DFT results

With r2SCAN+rVV10, we obtain for the reaction O-H* + Hf(OtBu)4 → O-Hf(OtBu)3* + tBuOH (Hf(OtBu)4 = tetrakis(tert-butoxo)hafnium) at a full inhibitor layer of bis(dimethylamino)dimethylsilane (bound by SiMe2(NMe2)2 + H* → SiC4H12N* + C2H7N; 1.7 per nm²), less one molecule per cell, on amorphous HfO2 with 6.7 OH per nm² (1.19 nm² cell) (remark: one patch of a glass that a learned potential made) a Bader charge of the reacting H atom at the transition state of 0.63 e and a Bader charge of the reacting Hf atom at the transition state of 2.71 e.
With r2SCAN+rVV10, we obtain for the reaction O-H* + RuO4 → O-RuO3(OH)* at a full inhibitor layer of 1,3-dimethylimidazol-2-ylidene (bound by IMe + H* → C5H9N2*; 0.7 per nm²) on a-SiO2 slab with 4.1 surface OH per nm² (lateral cell area: 1.45 nm²) (remark: one patch of a glass that a learned potential made; the slab has a lower form) a Bader charge of the reacting H atom at the transition state of 0.65 e and a Bader charge of the reacting Ru atom at the transition state of 2.44 e.
With r2SCAN+rVV10, we obtain for the reaction O-H* + ZrCp(NMe2)3 → O-Zr(C5H5)(NMe2)2* + HNMe2 (first ligand exchange) on hydroxylated monoclinic ZrO2(-111), with 4.5 bridging OH per nm² (1.33 nm² cell) (remark: the saddle covers only part of the step; the saddle may be that of another motion) a Bader charge of the reacting H atom at the transition state of 0.40 e, a Bader charge of the reacting Zr atom at the transition state of 2.40 e and a Bader charge of the reacting N atom at the transition state of -1.07 e.
With r2SCAN+rVV10, we obtain for the reaction N-H* + MoCl5 → N-MoCl4* + HCl at a full inhibitor layer of hexafluoroacetylacetone (enol) (bound by Hhfac + NH2* → C5HO2F6* + NH3; 1.7 per nm²) on amorphous Si3N4 with 4.3 NH2 and 4.3 NH per nm² (1.16 nm² cell) (remark: one patch of a glass that a learned potential made; the slab has a lower form) a Bader charge of the reacting H atom at the transition state of 0.45 e, a Bader charge of the reacting Mo atom at the transition state of 2.10 e and a Bader charge of the reacting Cl atom at the transition state of -0.59 e.
With r2SCAN+rVV10, we obtain for the reaction O-H* + TiCl4 → O-TiCl3* + HCl at a full inhibitor layer of aniline (bound by aniline + OH* → C6H6N* + H2O; 2.7 per nm²), less one molecule per cell, on amorphous TiO2 with 4.1 OH per nm² (1.46 nm² cell) (remark: one patch of a glass that a learned potential made) a Bader charge of the reacting H atom at the transition state of 0.53 e, a Bader charge of the reacting Ti atom at the transition state of 2.17 e and a Bader charge of the reacting Cl atom at the transition state of -0.60 e.